SrNb₈O₁₄ (Pbam), temperature: 600, bands: hse06, carriers: electrons, doping: 19 | phonons at Γ and the response to a field (r2SCAN) | static dielectric constant εs (AMSET input): 43.3 | effective polar phonon energy: 46 meV
(CH₃NH₃)₂HgBr₄ (Cmce) | HSE06+D3 | theoretical electronic band gap: 2.63 eV
MnSb3 (Im-3), j: 0.2, double counting: fixed, bands: r2scan, kelvin: 600 | r2SCAN+DMFT at 600 K with J = 0.2 eV and a fixed double counting | relative resistivity variation (assumed scattering rate 1/τ → 0.1/τ): 14 % | DMFT power factor in the paramagnetic state at 600 K: 1.9 μW/(cm K²) | paramagnetic DMFT electronic thermal conductivity at 600 K: 3.2 W m-1 K-1
VSi₂O₆ (C2/c) | r2SCAN+U | theoretical smallest direct gap: 1.05 eV